Calculations on Ba2AlSi (Amm2, orthorhombic) with DFT (r2SCAN) yield an optical dielectric constant (real part, 633 nm) of 5.9 and an ε″(633 nm) of 12.
With DFT (r2SCAN), we obtain for NiRh5Al4 (P4/mmm, tetragonal) an optical dielectric constant (real part, 633 nm) of -0.28 and an ε″(633 nm) of 24.
Calculations on MgHf2In (P4/mmm, tetragonal) with DFT (r2SCAN) yield an optical dielectric constant (real part, 633 nm) of -0.45 and an ε″(633 nm) of 16.
With r²SCAN+rVV10, we obtain for CuNb4Se8 (C2/m, monoclinic) an optical dielectric constant (real part, 633 nm) of 15 and an ε″(633 nm) of 4.9.
Calculations on MgGa2Al3 (C2/m) with DFT (r2SCAN) yield an optical dielectric constant (real part, 633 nm) of -50 and an ε″(633 nm) of 28.
With DFT (r2SCAN), we obtain for ordered Hf0.5Zr2.5In (Pbam, orthorhombic) an optical dielectric constant (real part, 633 nm) of -3.0 and an ε″(633 nm) of 22.
Calculations on YPtCuSi2 (I-4m2, tetragonal) with DFT (r2SCAN) yield an optical dielectric constant (real part, 633 nm) of -0.57 and an ε″(633 nm) of 13.
Calculations on RhIr2Pt (R3m, rhombohedral) with DFT (r2SCAN) yield an optical dielectric constant (real part, 633 nm) of -29 and an ε″(633 nm) of 32.
With r²SCAN+rVV10, we obtain for ZrSeI (Pmmn, orthorhombic) an optical dielectric constant (real part, 633 nm) of 7.6 and an ε″(633 nm) of 2.4.
Calculations on Pt8Zn2Ga (C2/m) with DFT (r2SCAN) yield an optical dielectric constant (real part, 633 nm) of -8.3 and an ε″(633 nm) of 28.
Calculations on LaMgSi (I4/mmm, tetragonal) with DFT (r2SCAN) yield an optical dielectric constant (real part, 633 nm) of 8.2 and an ε″(633 nm) of 17.
Calculations on Sc4PdPtCu2 (R-3m, rhombohedral) with DFT (r2SCAN) yield an optical dielectric constant (real part, 633 nm) of -4.0 and an ε″(633 nm) of 5.9.